Calculated properties

We ran PBEsol + transition-state theory with r2SCAN vibrations on the Hf vacancy on Al-terminated D022 Al3Hf(112) (terminating atoms displaced, lowest energy found at the periodicity of the truncated bulk) (remark: the same calculation in r2SCAN missed its lab check on pure metals' adatoms; may not be converged with the cell's size; an unusually large prefactor, for which the harmonic approximation is untested) and found that its log10 of the surface-defect hopping diffusivity in cm²/s at 300 °C, parallel to [11-1] is -39.6.